First-principles data

[LDA+U] LiMnF4 (space group P21/c), (010) surface, 11.6 Å film: ionization energy = 7.94 eV
[PBEsol+D3(BJ)] BaLaS2F (space group P4/nmm), (100) facet, 6.3 Å thick: ionization energy = 3.74 eV
[HISS] beryllium zinc sulfide (BeZnS2) (space group Cm), (010) facet, 3.6 Å thick: ionization energy = 7.54 eV
[SCAN] AlSiP3 (space group Pnma), (100) facet, 11.7 Å thick (remark: doubtful: the cells may differ in a second way, such as a distortion that only some of them made, so their differences needn't come from the stated change): ionization energy = 5.37 eV
[r2SCAN+rVV10] strontium tin sulfide (SrSnS3) (space group R-3), (11-20) facet, 6.8 Å thick: ionization energy = 6.09 eV
[DFT (PBEsol)] In4NP2As (space group Cm), (010) surface, 8.0 Å film: ionization energy = 5.22 eV
[DFT (PBEsol)] Cs2RbFeF6 (space group Fm-3m), (110) surface, 9.7 Å film: ionization energy = 5.12 eV
[DFT (PBEsol)] Ag2CdSiS2Se2 (space group Fmm2), (110) facet, 8.5 Å thick: ionization energy = 5.63 eV
[DFT (PBEsol)] Ba2HgO2Br2 (space group C2/m), (010) facet, 8.5 Å thick: ionization energy = 5.19 eV
[r2SCAN meta-GGA] ordered Hg0.5Zn0.5S (space group Pmn21), (100) facet, 9.8 Å thick: ionization energy = 6.04 eV
[WC] Be2Zn3SSe4 (space group Cm), (010) surface, 3.8 Å film: ionization energy = 6.06 eV
[HSE06 hybrid DFT] KAuBr3, (100) film, about 11 Å thick (on the ordered crystal's own axes), with Cl for the outermost Br: ionization energy = 5.80 eV
[r2SCAN meta-GGA] Cu2CdSiS2Se2 (space group Fmm2), (110) surface, 5.5 Å film: ionization energy = 5.93 eV
[HSE06 hybrid DFT] SrGeSe3 (space group C2/m), (001) facet, 4.7 Å thick: ionization energy = 6.11 eV
[HSE06 hybrid DFT] Cs2GeCl4Br2 (space group I4/mmm), (101) facet, 11.9 Å thick: ionization energy = 7.06 eV
[r2SCAN meta-GGA] M-type GdTaO4 (space group C2/c), (010) surface, 11.0 Å film: ionization energy = 7.29 eV
[r2SCAN+D3(BJ)] HfSeTe (space group Pm), 2D form, 2L: ionization energy = 4.98 eV
[mTASK] potassium palladium telluride (K2Pd3Te4) (space group Fmmm), (001) facet, 13.5 Å thick: ionization energy = 3.29 eV
[HISS] ordered AuBr0.5I0.5 (space group P42cm), 2D form, 4L (remark: doubtful): ionization energy = 4.07 eV
[DFT (PBEsol)] BiF2Cl (space group Cmcm), (001) facet, 10.8 Å thick: ionization energy = 7.88 eV
[optB86b-vdW] ZrTeS4 (space group P2/m), 2D form, 1-layer: ionization energy = 6.14 eV
[HSEsol] Pb2Cd2SnSe5 (space group R-3m), (010) surface, 8.4 Å film: ionization energy = 5.11 eV
[rVV10] Ga6Te5Se (space group Cm), 2D form, 1-layer (remark: doubtful): ionization energy = 5.20 eV
[rMS-RPBEl] Al2SSe2 (space group Imm2), (010) surface, 11.3 Å film: ionization energy = 6.36 eV